## SbC₂N₂H₅F₆ (P2₁/c)
r2SCAN+rVV10 results
shear modulus G: 10 GPa
tensile modulus: 25 GPa

## (112̄)-oriented aluminium trichloride surface (C2/m)
r2SCAN+rVV10 results
E_surf: 0.20 J/m^2

## (110)-oriented Sc₆Ru₇Ga₁₆ surface (Fm3̄m)
r2SCAN+rVV10 results
E_surf: 1.65 J/m^2

## (101̄)-oriented ordered SnTe₀.₇₅S₀.₂₅ surface (P2/c)
r2SCAN results
DFT-r2SCAN adsorption energy of atomic oxygen: 0.93 eV